Calculated properties

Formula & Symmetry & Case & Functional & Remark & Result \\
\hline
corundum (Al2O3) & - & defect pair of Cu at an interstitial site and a La-for-Al substitution (Cu_i–La_Al), charge +1, atom: Cu with 6 O at 2.02 to 2.12 Å and 2 Al at 2.17 to 2.26 Å, part of the defect & r2SCAN ΔSCF & such values missed their lab check, which had only other elements & Cu 2p XPS chemical shift vs. Cu on the Al site (q = -2) 2.71 eV; Cu 2p BE shift due to initial-state effects, relative to the Cu-on-Al defect at q = -2 2.64 eV; final-state component of the Cu 2p CLS (vs. Cu_Al with q = -2) 0.07 eV \\
monoclinic HfO2 & P21/c, No. 14 & defect pair of Cu at an interstitial site and an Y-for-Hf substitution (Cu_i–Y_Hf), charge -2, atom: Cu with 4 O at 1.94 to 2.47 Å and 5 Hf at 2.55 to 2.82 Å, part of the defect & PBEsol ΔSCF on r2SCAN geometries & such values missed their lab check, which had only other elements & Cu 2p XPS chemical shift vs. Cu on the Hf site (q = -3) 2.14 eV \\